Formula, Space group, Case, Functional, Result
As2S2Se, P2_1/c, "2D form, 1 layer", rMGGAC, ionization potential (IP) 6.1 eV
ordered In0.25Al0.75P0.5As0.5(11-20) surface, R3m, 8.0 Å film, r2SCAN, electron affinity 4.1 eV